Simulation summary

| Crystal | Symmetry | System | Functional | Remark | Result |
|---|---|---|---|---|---|
| free-standing (001) slab of tetragonal (P42/nmc) Hf0.5Zr0.5O2 with 3 cation layers | - | Miller indices referred to a 3.6 × 3.6 × 5.2 Å cell, alternating Hf and Zr planes, clean surface | r²SCAN+rVV10 | this method missed its lab check | percentage change from bulk in the separation of cation layers 1 and 2 (labelled from the surface inwards, mean of upper and lower faces) 2.2 % |
| Si dangling bond (backed by two N and one O) with added NH2 near the interface of Si4O5N2 on Si(001) | - | 1.9 angstroms inside the Si4O5N2 (amorphous) from interface 1 | HISS | one site in one model; the site was built around H, so may be tight; a lower structure may be missing; not checked against measurements | binding energy (positive if bound) relative to a free NH2 radical, charge 0 before and after 4.73 eV; binding energy (positive if bound) relative to a free NH2 radical (Fermi level at the VBM of Si) 3.44 eV; binding energy (positive if bound) relative to a free NH2 radical (Fermi level at mid-gap of Si) 4.14 eV; binding energy (positive if bound) relative to a free NH2 radical (Fermi level at the CBM of Si) 4.73 eV |
| bare Mo(110) | - | reaction C4H9S* → C4H8 + SH* at a full inhibitor layer of butanethiol (bound by BuSH → C4H9S* + ½ H2; 5.9 per nm²), 1.54 nm² cell | optB88-vdW//r²SCAN+rVV10 | r2SCAN+rVV10 missed its lab check on layers' densities and losses; a higher saddle may lie on the way | activation energy 1.65 eV; largest local barrier along the path, from an on-path minimum 1.79 eV |
| hydroxylated m-ZrO2(-111) slab carrying 4.5 bridging OH per nm² | - | MoCl5 adsorbed on a full inhibitor layer of (dimethylamino)trimethylsilane (bound by SiMe3(NMe2) + H* → SiC3H9* + C2H7N; 3.0 per nm²), less one molecule per cell,, 1.33 nm² supercell | transition-state theory on rev-vdW-DF2//r²SCAN+rVV10 | not checked against measurements; with estimated vibrations | activation energy of non-dissociative desorption at 400 °C (Arrhenius) 1.54 eV; log10 of the first-order rate constant for molecular desorption in s⁻¹ at 250 °C 2.8; log10 of the first-order rate constant for molecular desorption in s⁻¹ at 400 °C 6.2; log10 of the first-order rate constant for molecular desorption in s⁻¹ at 550 °C 8.3 |
| single Br-for-Ru substitution 1.3 Å under the terminating Al plane of RuAl(100) | - | - | RPBE on rescaled rev-vdW-DF2 geometries | the same calculation in rev-vdW-DF2 missed its lab check on pure metals; metastable, as the impurity lies over 1 eV lower away from the site | substitution energy of Br for Ru (Br referenced to gas-phase HBr minus ½ H2, Ru to solid Ru) 4.73 eV; solute segregation energy (zero at the corresponding site 4.3 Å deep, negative where this site is more stable) 0.62 eV |
| InGaZnO4 | P2/m | N on O's site next to a vacancy of Zn, Ga and Zn ordered in rows, charge -2, spin 1/2, on the O site with 2 Ga and 2 Zn at a mean 2.03 Å, about Cs symmetry, nucleus: Ga with 4 O at 1.89 to 2.05 Å and 1 N at 1.90 Å, 1.9 Å from the atom with the most spin, mean of 2 alike | HSE06 hybrid DFT | - | ⁶⁹Ga quadrupole coupling constant -20.7 MHz; quadrupolar asymmetry parameter η_Q 0.13; net spin within the atom's Voronoi cell -0.006 electrons; s-projected spin magnetization within the atom's PAW sphere -0.008 electrons; spin-up minus spin-down p occupation in the atom's PAW sphere -0.009 electrons; N_d↑ − N_d↓ in the atom's PAW sphere 0.005 electrons |
| adsorbed H2Se on the hydroxylated (-111) surface of monoclinic HfO2, with 2.3 terminal and 2.3 bridging OH groups per nm² | - | coverage 0.76 per nm², reacted: split into SeH (on Hf) and H (on O), 1 Se-H bond opened | rev-vdW-DF2//r²SCAN+rVV10 | not checked against measurements; other products may be lower | adsorption energy of the reacted state relative to the gas-phase molecule (negative if exothermic) -0.98 eV |
| gaseous AlMe2(NH2)⁻ | - | doublet, anion of: amidodimethylaluminium | ωB97X-D3(BJ) | more diffuse functions might bind the anion more; the ion is at best metastable | Al–C distance (center to ligand) 1.999 angstrom; Al-N internuclear distance 1.848 angstrom; bond angle ∠(C–Al–C) 115 degrees; C–Al–N valence angle 111 degrees |